* two-atom system of uncharged Rh and Ir in free space, lowest electronic state found, spin-unrestricted: scalar-relativistic r2SCAN net number of unpaired spins (1.1 Å apart) 2, net number of unpaired spins (1.2 Å apart) 2, net number of unpaired spins (1.3 Å apart) 0.00, net number of unpaired spins (1.4 Å apart) 0.00, net number of unpaired spins (1.5 Å apart) 2, net number of unpaired spins (1.6 Å apart) 2
* an isolated pair of neutral Cu and Ge atoms, lowest electronic state found, spin-unrestricted: scalar-relativistic r2SCAN (remark: spin-contaminated, so the true ground state's may differ) net number of unpaired spins (0.9 Å apart) 1
* two-atom system of uncharged Be and Tl in free space, lowest electronic state found, spin-unrestricted: scalar-relativistic ωB97M-V (remark: unlike r2SCAN's) net number of unpaired spins (1.8 Å apart) 1
* an isolated pair of neutral Al and Ni atoms, lowest electronic state found, spin-unrestricted: scalar-relativistic r2SCAN net number of unpaired spins (0.2 Å apart) 1, net number of unpaired spins (0.25 Å apart) 1, net number of unpaired spins (0.3 Å apart) 1, net number of unpaired spins (0.35 Å apart) 1, net number of unpaired spins (0.4 Å apart) 1, net number of unpaired spins (0.45 Å apart) 1
* two-atom system of uncharged K and Ge in free space, lowest electronic state found, spin-unrestricted: scalar-relativistic r2SCAN net number of unpaired spins (0.2 Å apart) 3, net number of unpaired spins (0.25 Å apart) 3, net number of unpaired spins (0.3 Å apart) 3, net number of unpaired spins (0.35 Å apart) 1, net number of unpaired spins (0.4 Å apart) 1, net number of unpaired spins (0.45 Å apart) 3
* two-atom system of uncharged Ca and Mo in free space, lowest electronic state found, spin-unrestricted: scalar-relativistic Hartree-Fock (remark: unlike r2SCAN's) net number of unpaired spins (0.45 Å apart) 2, net number of unpaired spins (1.3 Å apart) 2, net number of unpaired spins (1.4 Å apart) 2, net number of unpaired spins (1.5 Å apart) 2, net number of unpaired spins (1.6 Å apart) 2, net number of unpaired spins (1.8 Å apart) 4
* two-atom system of uncharged H and Si in free space, lowest electronic state found, spin-unrestricted: scalar-relativistic r2SCAN net number of unpaired spins (1.2 Å apart) 1
* two-atom system of uncharged K and Sr in free space, lowest electronic state found, spin-unrestricted: scalar-relativistic Hartree-Fock (remark: unlike r2SCAN's) net number of unpaired spins (0.9 Å apart) 5, net number of unpaired spins (1.1 Å apart) 5, net number of unpaired spins (1.2 Å apart) 3
* an isolated pair of neutral Be and Ne atoms, lowest electronic state found, spin-unrestricted: scalar-relativistic LDA (remark: unlike r2SCAN's) net number of unpaired spins (0.2 Å apart) 0.00, net number of unpaired spins (0.25 Å apart) 0.00
* two-atom system of uncharged As and Ba in free space, lowest electronic state found, spin-unrestricted: scalar-relativistic Hartree-Fock (remark: unlike r2SCAN's) net number of unpaired spins (0.7 Å apart) 3
* two-atom system of uncharged Ge and Cs in free space, lowest electronic state found, spin-unrestricted: scalar-relativistic PBE0 (remark: unlike r2SCAN's) net number of unpaired spins (0.5 Å apart) 3
* an isolated pair of neutral Ti and Re atoms, lowest electronic state found, spin-unrestricted: scalar-relativistic LDA (remark: unlike r2SCAN's) net number of unpaired spins (0.35 Å apart) 1